When the reaction CH3CH(CH3)O* → CH3C(CH3)O* + H* on Al-terminated Al3Ti(110) is calculated with RPBE//rev-vdW-DF2 (remark: not checked against measurements), the energy of reaction with all species adsorbed separately is 1.36 eV. We ran transition-state theory on HSE06-D3(BJ)//r²SCAN+rVV10 on the reaction OH* + CF3C2H4SH → C3H4F3S* + H2O on non-crystalline HfO$_2$ with 6.7 surface OH groups per square nanometer (1.19 nm² slab cell, gas phase at 10 Pa) (remark: r2SCAN+rVV10 missed its lab check on sticking probabilities; one patch of a glass that a learned potential made; the product can fall back, so it assumes a further step that takes 1 s; with estimated vibrations) and found that its log10 of the net turnover frequency in s⁻¹ at 150 °C, neglecting competing reactions is -3.1, its log10 of the net turnover frequency in s⁻¹ at 250 °C, neglecting competing reactions is -2.5, its log10 of the net turnover frequency in s⁻¹ at 350 °C, neglecting competing reactions is -1.7 and its log10 of the net turnover frequency in s⁻¹ at 450 °C, neglecting competing reactions is -1.1.